Simulation summary

According to r2SCAN ΔSCF on r2SCAN+rVV10 geometries, a surface W atom (bonded to 10 W, and to C and O of the adsorbate; level with the adsorbate-free surface's top heavy atom; one of 2 alike) beside the adsorbed product of the step Co(C5H5)(CO)* → Co(C5H5)* + CO* (earlier: CoCp(CO)2 dissociates at its bond to CO) on clean W(110) (at a coverage of 0.88/nm²) (remark: its lab check passed, but had no case like this; the product may have lower forms) has a W 4f7/2 binding energy (referenced to the Fermi level, calibrated to one measured line) of 31.26 eV, a XPS chemical shift of W 4f7/2 from the substrate component of -0.13 eV, an initial-state contribution to the W 4f7/2 core-level shift relative to the substrate peak of 0.02 eV and a final-state (screening) contribution to the W 4f7/2 binding energy shift from the substrate line of -0.15 eV.